First-principles data

Within PET-MAD-S 1.6 (machine-learned potential), CuBaAs2 [Cmcm] ((001) plane strained biaxially by -1.5%, remaining dimensions unchanged) is found to have a strain energy of 4.731 meV per atom and an avg. in-plane stress (+ = tension) of -2.329 GPa.
lonsdaleite silicon ((0001) plane strained biaxially by +1.5%, remaining dimensions unchanged) was studied in SCC-DFTB (tight binding), where its strain energy equals 6.821 meV per atom and its avg. in-plane stress (+ = tension) equals 3.475 GPa.
Within PBEsol, low quartz (silica) (biaxially strained by +1% in the (0001) plane) is found to have a strain energy of 0.628 meV per atom and an avg. in-plane stress (+ = tension) of 0.757 GPa.
Within PBEsol, NbTl2FrS4 [I-42m] ([110] axis strained uniaxially by +0.8%) is found to have a strain energy of -0.005 meV per atom and an axial stress under uniaxial loading (tensile positive) of 0.007 GPa.
Within r²SCAN+D4, CsCl-type potassium hydride [Pm-3m] (biaxially strained by -2.4% in the (001) plane) is found to have a strain energy of 3.948 meV per atom and an avg. in-plane stress (+ = tension) of -1.480 GPa.
Cu2SrO2 [I41/amd] ([110] axis strained uniaxially by +0.8%) was studied in r2SCAN, where its strain energy equals 0.172 meV per atom and its axial stress under uniaxial loading (tensile positive) equals 0.467 GPa.
Mg2GeO4 [Imma] (+1% uniaxial strain along [001]) was studied in r2SCAN, where its strain energy equals 0.607 meV per atom and its axial stress under uniaxial loading (tensile positive) equals 1.887 GPa.
Within PBEsol, SiGe [P63mc] (biaxially strained by +1% in the (10-10) plane) is found to have a strain energy of 2.431 meV per atom and an avg. in-plane stress (+ = tension) of 1.807 GPa.
Rb2CaCl2I2 [I4/mmm] (-1% biaxial strain in the (001) plane) was studied in r2SCAN, where its strain energy equals 1.253 meV per atom and its avg. in-plane stress (+ = tension) equals -0.536 GPa.
wolframite-type gallium tantalate (biaxially strained by +1.2% in the (001) plane) was studied in PBEsol, where its strain energy equals 3.336 meV per atom and its avg. in-plane stress (+ = tension) equals 4.112 GPa.
PtO2 [P63mc] (-1% biaxial strain in the (0001) plane) was studied in PET-OMat-S+D3(BJ) (machine-learned potential), where its strain energy equals 3.093 meV per atom and its avg. in-plane stress (+ = tension) equals -4.129 GPa.
KHI2 [I4/mcm] (-1.5% biaxial strain in the (001) plane) was studied in PET-OMat-S (machine-learned potential), where its strain energy equals 1.402 meV per atom and its avg. in-plane stress (+ = tension) equals -0.407 GPa.
Within rVV10, PbBaI [R-3m] (uniaxial [11-20] strain of +3%, laterally clamped) is found to have a strain energy of 4.140 meV per atom and an axial stress under uniaxial loading (tensile positive) of 0.974 GPa.
Within r²SCAN+D3(BJ), Nb2Ba2O7 [C2/m] ([010] axis strained uniaxially by +3%) is found to have a strain energy of 0.866 meV per atom and an axial stress under uniaxial loading (tensile positive) of 0.486 GPa.
Within PET-OMat-S+D3(BJ) (machine-learned potential), Sn2CaSe3 [Immm] (+1.5% shear deformation between [001] and [010]) is found to have a strain energy of 0.251 meV per atom and a shear stress τ of 0.209 GPa.
Within r²SCAN+rVV10, tin monosulfide [P3m1] ((0001) plane strained biaxially by +1.5%, remaining dimensions unchanged) is found to have a strain energy of 2.907 meV per atom and an avg. in-plane stress (+ = tension) of 1.152 GPa.
Zn3Ga2Se6 [R3] (+2% uniaxial strain along [0001]) was studied in PBEsol, where its strain energy equals 2.714 meV per atom and its axial stress under uniaxial loading (tensile positive) equals 1.854 GPa.
Sn3Ba2O8 [C2/m] ((001) plane strained biaxially by +1.5%, remaining dimensions unchanged) was studied in rigid-ion Morse (force field), where its strain energy equals 4.243 meV per atom and its avg. in-plane stress (+ = tension) equals 2.674 GPa.
Within MACE-MPA-0 (machine-learned potential), Ru2ZrHfSb2 [P-4m2] (uniaxial [110] strain of +2.4%, laterally clamped) is found to have a strain energy of 8.648 meV per atom and an axial stress under uniaxial loading (tensile positive) of 5.362 GPa.
wurtzite boron phosphide ([11-20] axis strained uniaxially by -1.6%) was studied in PET-OMat-S (machine-learned potential), where its strain energy equals 3.610 meV per atom and its axial stress under uniaxial loading (tensile positive) equals -6.126 GPa.
SnHgYb [P63mc] ((0001) plane strained biaxially by +2%, remaining dimensions unchanged) was studied in PBEsol, where its strain energy equals 9.230 meV per atom and its avg. in-plane stress (+ = tension) equals 2.829 GPa.
Within LDA, HgCd3S2Se2 [R3m] (+1.12% shear deformation between [0001] and [11-20]) is found to have a strain energy of 0.146 meV per atom and a shear stress τ of 0.160 GPa.
Al2SrTe4 [I422] (biaxially strained by -0.75% in the (001) plane) was studied in PBEsol, where its strain energy equals 0.633 meV per atom and its avg. in-plane stress (+ = tension) equals -0.405 GPa.
Within BLYP, Li3AgCl4 [R3m] (+1% biaxial strain in the (0001) plane) is found to have a strain energy of 0.499 meV per atom and an avg. in-plane stress (+ = tension) of 0.326 GPa.
SnSiO4 [Cmmm] (biaxially strained by -3% in the (001) plane) was studied in PBEsol, where its strain energy equals 25.62 meV per atom and its avg. in-plane stress (+ = tension) equals -14.14 GPa.
Within PET-MAD-S 1.6 (machine-learned potential), h-Al2Ti ((100) plane strained biaxially by -3%, remaining dimensions unchanged) is found to have a strain energy of 22.80 meV per atom and an avg. in-plane stress (+ = tension) of -8.357 GPa.
Within r2SCAN, CdAuCsSe2 [Cmme] ((001) plane strained biaxially by +1.5%, remaining dimensions unchanged) is found to have a strain energy of 1.732 meV per atom and an avg. in-plane stress (+ = tension) of 0.562 GPa.
Sc3N2 [P-3m1] (biaxially strained by +1.5% in the (0001) plane) was studied in PET-OMat-S (machine-learned potential), where its strain energy equals 6.411 meV per atom and its avg. in-plane stress (+ = tension) equals 4.700 GPa.
Cu2Ca2PAs [P-6m2] ([1-100] axis strained uniaxially by -0.8%) was studied in HSE06, where its strain energy equals 0.622 meV per atom and its axial stress under uniaxial loading (tensile positive) equals -1.298 GPa.
GeS2 [Fdd2] (+3% shear strain between [001] and [010]) was studied in r2SCAN, where its strain energy equals 0.537 meV per atom and its shear stress τ equals 0.184 GPa.
Within PET-OMat-S (machine-learned potential), Na2Ga2OSe3 [C2] (-0.5% uniaxial strain along [010]) is found to have a strain energy of 0.068 meV per atom and an axial stress under uniaxial loading (tensile positive) of -0.184 GPa.
Within PET-OMat-S (machine-learned potential), Sr2AlNbO6 [Fm-3m] (+0.8% uniaxial strain along [110]) is found to have a strain energy of 0.626 meV per atom and an axial stress under uniaxial loading (tensile positive) of 2.026 GPa.